DFT results

We ran r²SCAN on TlSrFe$_4$O$_7$ (R3m) and found that its formation energy is -1.7 eV per atom.

When LiAg$_2$Sb (Fm-3m) is calculated with PBE, the formation energy is -0.2 eV per atom.

We ran HSE06 on K$_2$S$_2$O$_7$ (P1) and found that its formation energy is -1.7 eV per atom. Experiment gives K2S2O7 (monoclinic, C2/c) a formation enthalpy of -1984.5 kJ/mol (298 K).

We ran optB86b-vdW on MgPtI$_4$ (P2$_1$/c) and found that its formation energy is -0.5 eV per atom.